DFT results

PBE0-D3(BJ) gives the gas-phase reaction SnH3(OEt) → SnH2(OEt) + H a Sn-H distance to the leaving ligand in the reactant of 1.711 Å, a total Wiberg-Mayer bond order to the leaving ligand of 0.92, a relaxed force constant of the bond that breaks of 218 N/m, a Bader charge on the leaving ligand in the reactant of -0.35 e and an electronic dissociation energy to unrelaxed fragments of 315 kJ/mol. PBE0-D3(BJ) predicts that the gas-phase reaction SnH3Cl → SnH2Cl + H has a Sn-H distance to the leaving ligand in the reactant of 1.702 Å, a total Wiberg-Mayer bond order to the leaving ligand of 0.93, a relaxed force constant of the bond that breaks of 226 N/m, a Bader charge on the leaving ligand in the reactant of -0.32 e and an electronic dissociation energy to unrelaxed fragments of 315 kJ/mol. PBE0-D3(BJ) predicts that the gas-phase reaction SnH3Br → SnH2Br + H has a Sn-H distance to the leaving ligand in the reactant of 1.702 Å, a total Wiberg-Mayer bond order to the leaving ligand of 0.93, a relaxed force constant of the bond that breaks of 226 N/m, a Bader charge on the leaving ligand in the reactant of -0.32 e and an electronic dissociation energy to unrelaxed fragments of 312 kJ/mol.